Relaxed structures from a DFT study of CH2OH adsorbed on Al-terminated D023-ZrAl3(110)

They can include metastable forms and reference structures, such as a clean host or a free molecule. Learned potentials proposed many of the starting structures, and made any amorphous part.

A slab (Al66CH3OZr18), relaxed in rev-vdW-DF2 with the first 48 atoms held:
89
Lattice="12.1265 0 0 -0.2084 12.1247 0 0 0 25" pbc="T T F"
Al 6.063 0 6
Al 0.993 1.01 6
Al 8.05 2.021 6
Al 2.979 3.031 6
Al 10.036 4.042 6
Al 4.966 5.052 6
Al -0.104 6.062 6
Al 6.952 7.073 6
Al 1.882 8.083 6
Al 8.938 9.094 6
Al 3.869 10.104 6
Al 10.925 11.114 6
Al 3.529 0.505 7.417
Zr 10.662 1.439 7.417
Zr 5.437 2.602 7.417
Al 0.444 3.537 7.417
Al 7.502 4.546 7.417
Zr 2.508 5.481 7.417
Zr 9.41 6.644 7.417
Al 4.416 7.579 7.417
Al 11.474 8.588 7.417
Zr 6.481 9.523 7.417
Zr 1.256 10.685 7.417
Al 8.389 11.62 7.417
Al 6.063 0 8.834
Al 0.993 1.01 8.834
Al 8.05 2.021 8.834
Al 2.979 3.031 8.834
Al 10.036 4.042 8.834
Al 4.966 5.052 8.834
Al -0.104 6.062 8.834
Al 6.952 7.073 8.834
Al 1.882 8.083 8.834
Al 8.938 9.094 8.834
Al 3.869 10.104 8.834
Al 10.925 11.114 8.834
Zr 3.451 0.581 10.25
Al 10.584 1.516 10.25
Al 5.515 2.525 10.25
Zr 0.522 3.46 10.25
Zr 7.423 4.623 10.25
Al 2.43 5.558 10.25
Al 9.488 6.567 10.25
Zr 4.495 7.502 10.25
Zr 11.396 8.665 10.25
Al 6.403 9.599 10.25
Al 1.334 10.608 10.25
Zr 8.467 11.543 10.25
Al 6.065 0.001 11.585
Al 8.053 2.022 11.586
Al 10.038 4.042 11.583
Al -0.104 6.065 11.587
Al 1.883 8.087 11.585
Al 3.869 10.104 11.582
Al 1.007 1.026 11.723
Al 2.969 3.021 11.72
Al 4.976 5.063 11.719
Al 6.935 7.055 11.726
Al 8.94 9.095 11.69
Al 10.913 11.101 11.724
Zr 10.661 1.452 13.043
Zr 5.452 2.591 13.048
Zr 2.496 5.496 13.05
Zr 9.416 6.631 13.046
Zr 6.467 9.53 13.041
Zr 1.273 10.686 13.038
Al 3.475 0.568 13.411
Al 0.505 3.484 13.408
Al 7.441 4.6 13.412
Al 4.47 7.521 13.41
Al 11.375 8.695 13.376
Al 8.502 11.517 13.399
Al 8.061 2.002 14.234
Al 10.037 4.037 14.227
Al 12.018 6.076 14.236
Al 1.864 8.097 14.234
Al 3.866 10.107 14.225
Al 5.871 12.12 14.232
Al 1.017 1.035 14.533
Al 2.971 3.024 14.53
Al 4.976 5.063 14.53
Al 6.926 7.049 14.536
Al 8.859 9.017 14.575
Al 10.998 11.185 14.677
O 9.316 9.531 16.379
C 10.476 10.472 16.526
H 11.306 9.897 16.967
H 9.225 8.921 17.135
H 10.156 11.252 17.233

A slab (Al66CH3OZr18), relaxed in rev-vdW-DF2 with the first 48 atoms held:
89
Lattice="12.1265 0 0 -0.2084 12.1247 0 0 0 25" pbc="T T F"
Al 6.063 0 6
Al 0.993 1.01 6
Al 8.05 2.021 6
Al 2.979 3.031 6
Al 10.036 4.042 6
Al 4.966 5.052 6
Al -0.104 6.062 6
Al 6.952 7.073 6
Al 1.882 8.083 6
Al 8.938 9.094 6
Al 3.869 10.104 6
Al 10.925 11.114 6
Al 3.529 0.505 7.417
Zr 10.662 1.439 7.417
Zr 5.437 2.602 7.417
Al 0.444 3.537 7.417
Al 7.502 4.546 7.417
Zr 2.508 5.481 7.417
Zr 9.41 6.644 7.417
Al 4.416 7.579 7.417
Al 11.474 8.588 7.417
Zr 6.481 9.523 7.417
Zr 1.256 10.685 7.417
Al 8.389 11.62 7.417
Al 6.063 0 8.834
Al 0.993 1.01 8.834
Al 8.05 2.021 8.834
Al 2.979 3.031 8.834
Al 10.036 4.042 8.834
Al 4.966 5.052 8.834
Al -0.104 6.062 8.834
Al 6.952 7.073 8.834
Al 1.882 8.083 8.834
Al 8.938 9.094 8.834
Al 3.869 10.104 8.834
Al 10.925 11.114 8.834
Zr 3.451 0.581 10.25
Al 10.584 1.516 10.25
Al 5.515 2.525 10.25
Zr 0.522 3.46 10.25
Zr 7.423 4.623 10.25
Al 2.43 5.558 10.25
Al 9.488 6.567 10.25
Zr 4.495 7.502 10.25
Zr 11.396 8.665 10.25
Al 6.403 9.599 10.25
Al 1.334 10.608 10.25
Zr 8.467 11.543 10.25
Al 6.067 0 11.586
Al 8.055 2.02 11.585
Al 10.036 4.042 11.583
Al -0.104 6.064 11.584
Al 1.883 8.088 11.586
Al 3.869 10.105 11.583
Al 1.008 1.025 11.723
Al 2.969 3.021 11.72
Al 4.977 5.063 11.719
Al 6.935 7.056 11.726
Al 8.94 9.096 11.689
Al 10.912 11.102 11.723
Zr 10.663 1.456 13.04
Zr 5.453 2.591 13.049
Zr 2.497 5.497 13.048
Zr 9.417 6.632 13.042
Zr 6.47 9.529 13.048
Zr 1.269 10.686 13.043
Al 3.476 0.566 13.409
Al 0.508 3.486 13.41
Al 7.443 4.6 13.411
Al 4.472 7.52 13.411
Al 11.37 8.7 13.398
Al 8.5 11.523 13.374
Al 8.064 2.005 14.233
Al 10.04 4.04 14.225
Al 12.018 6.079 14.232
Al 1.864 8.095 14.233
Al 3.865 10.106 14.226
Al 5.869 12.122 14.235
Al 1.018 1.035 14.534
Al 2.973 3.024 14.529
Al 4.978 5.064 14.529
Al 6.93 7.048 14.537
Al 8.865 9.015 14.576
Al 10.995 11.188 14.678
O 9.371 9.486 16.38
C 10.303 10.655 16.53
H 9.724 11.474 16.984
H 8.746 9.404 17.125
H 11.089 10.334 17.23

A slab (Al66CH3OZr18), relaxed in rev-vdW-DF2 with the first 48 atoms held:
89
Lattice="12.1265 0 0 -0.2084 12.1247 0 0 0 25" pbc="T T F"
Al 6.063 0 6
Al 0.993 1.01 6
Al 8.05 2.021 6
Al 2.979 3.031 6
Al 10.036 4.042 6
Al 4.966 5.052 6
Al -0.104 6.062 6
Al 6.952 7.073 6
Al 1.882 8.083 6
Al 8.938 9.094 6
Al 3.869 10.104 6
Al 10.925 11.114 6
Al 3.529 0.505 7.417
Zr 10.662 1.439 7.417
Zr 5.437 2.602 7.417
Al 0.444 3.537 7.417
Al 7.502 4.546 7.417
Zr 2.508 5.481 7.417
Zr 9.41 6.644 7.417
Al 4.416 7.579 7.417
Al 11.474 8.588 7.417
Zr 6.481 9.523 7.417
Zr 1.256 10.685 7.417
Al 8.389 11.62 7.417
Al 6.063 0 8.834
Al 0.993 1.01 8.834
Al 8.05 2.021 8.834
Al 2.979 3.031 8.834
Al 10.036 4.042 8.834
Al 4.966 5.052 8.834
Al -0.104 6.062 8.834
Al 6.952 7.073 8.834
Al 1.882 8.083 8.834
Al 8.938 9.094 8.834
Al 3.869 10.104 8.834
Al 10.925 11.114 8.834
Zr 3.451 0.581 10.25
Al 10.584 1.516 10.25
Al 5.515 2.525 10.25
Zr 0.522 3.46 10.25
Zr 7.423 4.623 10.25
Al 2.43 5.558 10.25
Al 9.488 6.567 10.25
Zr 4.495 7.502 10.25
Zr 11.396 8.665 10.25
Al 6.403 9.599 10.25
Al 1.334 10.608 10.25
Zr 8.467 11.543 10.25
Al 6.065 0.001 11.582
Al 8.049 2.02 11.583
Al 10.033 4.038 11.587
Al 12.02 6.072 11.595
Al 1.872 8.084 11.647
Al 3.872 10.109 11.581
Al 1.004 1.024 11.711
Al 2.968 3.022 11.713
Al 4.974 5.066 11.716
Al 6.94 7.061 11.713
Al 8.957 9.105 11.72
Al 10.915 11.099 11.717
Zr 10.657 1.436 13.048
Zr 5.448 2.594 13.045
Zr 2.498 5.481 13.021
Zr 9.41 6.628 13.043
Zr 6.485 9.528 13.046
Zr 1.273 10.696 13.034
Al 11.478 8.596 13.323
Al 3.472 0.577 13.419
Al 0.501 3.482 13.42
Al 7.429 4.605 13.421
Al 4.45 7.531 13.417
Al 8.469 11.544 13.433
Al 8.054 2.017 14.232
Al 10.021 4.033 14.231
Al 3.877 10.12 14.227
Al 5.861 12.121 14.231
Al 11.993 6.018 14.33
Al 1.922 8.128 14.441
Al 1.006 1.017 14.532
Al 2.967 3.042 14.533
Al 4.953 5.07 14.533
Al 6.937 7.065 14.53
Al 8.99 9.082 14.54
Al 10.945 11.059 14.535
O 0.282 6.495 16.173
C 1.258 7.64 16.319
H 11.692 6.551 16.834
H 0.698 8.473 16.772
H 2.031 7.292 17.02

A slab (Al66CH3OZr18), relaxed in rev-vdW-DF2 with the first 48 atoms held:
89
Lattice="12.1265 0 0 -0.2084 12.1247 0 0 0 25" pbc="T T F"
Al 6.063 0 6
Al 0.993 1.01 6
Al 8.05 2.021 6
Al 2.979 3.031 6
Al 10.036 4.042 6
Al 4.966 5.052 6
Al -0.104 6.062 6
Al 6.952 7.073 6
Al 1.882 8.083 6
Al 8.938 9.094 6
Al 3.869 10.104 6
Al 10.925 11.114 6
Al 3.529 0.505 7.417
Zr 10.662 1.439 7.417
Zr 5.437 2.602 7.417
Al 0.444 3.537 7.417
Al 7.502 4.546 7.417
Zr 2.508 5.481 7.417
Zr 9.41 6.644 7.417
Al 4.416 7.579 7.417
Al 11.474 8.588 7.417
Zr 6.481 9.523 7.417
Zr 1.256 10.685 7.417
Al 8.389 11.62 7.417
Al 6.063 0 8.834
Al 0.993 1.01 8.834
Al 8.05 2.021 8.834
Al 2.979 3.031 8.834
Al 10.036 4.042 8.834
Al 4.966 5.052 8.834
Al -0.104 6.062 8.834
Al 6.952 7.073 8.834
Al 1.882 8.083 8.834
Al 8.938 9.094 8.834
Al 3.869 10.104 8.834
Al 10.925 11.114 8.834
Zr 3.451 0.581 10.25
Al 10.584 1.516 10.25
Al 5.515 2.525 10.25
Zr 0.522 3.46 10.25
Zr 7.423 4.623 10.25
Al 2.43 5.558 10.25
Al 9.488 6.567 10.25
Zr 4.495 7.502 10.25
Zr 11.396 8.665 10.25
Al 6.403 9.599 10.25
Al 1.334 10.608 10.25
Zr 8.467 11.543 10.25
Al 6.061 0.004 11.585
Al 8.047 2.023 11.585
Al 10.037 4.042 11.583
Al -0.101 6.06 11.585
Al 1.885 8.081 11.586
Al 3.868 10.106 11.583
Al 1.003 1.021 11.726
Al 2.966 3.018 11.707
Al 4.982 5.067 11.72
Al 6.949 7.07 11.713
Al 8.954 9.11 11.721
Al 10.912 11.101 11.722
Zr 10.643 1.449 13.047
Zr 5.424 2.607 13.031
Zr 2.516 5.467 13.035
Zr 9.43 6.637 13.043
Zr 6.474 9.544 13.043
Zr 1.265 10.668 13.047
Al 3.45 0.583 13.448
Al 0.518 3.463 13.442
Al 7.414 4.628 13.442
Al 4.499 7.497 13.444
Al 11.416 8.647 13.418
Al 8.449 11.564 13.418
Al 6.053 0.024 14.23
Al 8.026 2.033 14.231
Al 10.036 4.043 14.229
Al -0.081 6.054 14.231
Al 1.892 8.062 14.232
Al 3.869 10.105 14.228
Al 0.985 1.006 14.539
Al 6.972 7.094 14.52
Al 8.952 9.108 14.537
Al 10.914 11.104 14.538
Al 2.956 3.021 14.631
Al 5 5.097 14.716
O 3.417 3.517 16.466
C 4.534 4.518 16.625
H 5.363 3.992 17.122
H 3.282 2.971 17.264
H 4.146 5.31 17.282
